With r2SCAN-L, we obtain for Ga substituting for Hg (site 1 of 3) in Cd3Hg3S5Se in P1 (1 in 9) (remark: doubtful: it includes the strain energy of another functional's geometry) a ΔE<sub>sub</sub> of -1.0 eV.
Calculations on Hf<sub>5</sub>Al<sub>2</sub>N<sub>3</sub> in R-3m, No. 166 with DFT-PBEsol yield an electronic DOS in a window of about ±0.4 eV centered on the Fermi energy of 0.343 states/eV per atom.
Calculations on the ordered In<sub>0.25</sub>Ga<sub>0.75</sub>P<sub>0.75</sub>As<sub>0.25</sub>(11-20) surface in R3m, No. 160 (5.9 Å thick layer) with DFT-PBEsol yield a γ<sub>surf</sub> of 0.7 J/m².
Calculations on a Rh atom occupying a Cr lattice site (3-fold site) in Cr<sub>23</sub>C<sub>6</sub> in Fm-3m, No. 225 (1/23 substitution) with DFT-HSE06 yield a ΔE<sub>sub</sub> of 0.0 eV.
Calculations on a neutral Ru vacancy in HfRu<sub>2</sub>FeC in P4/mmm, No. 123 (30-atom supercell, referenced to the pure elements) with DFT-HSE06 (remark: doubtful: it includes the strain energy of another functional's geometry) yield an E<sub>form</sub> of -3.1 eV.
Calculations on a Rh atom occupying a Co lattice site in TiCo in Pm-3m, No. 221 (1/16 substitution) with DFT-PBEsol yield a cell length a of 2.950 Å, an average nearest-neighbor distance at the 8-coordinate dopant site of 2.602 Å and a lattice volume change on a per-atom basis of 0.987 %.
Calculations on the (11-20) surface of NbWSi2C4 in P3m1 (4.7 Å film) with DFT-PBEsol yield a work function of 4.4 eV.
Calculations on Au<sub>6</sub>CuAl<sub>2</sub> in Fmmm, No. 69 with DFT-PBEsol yield an incompressibility of 157 GPa.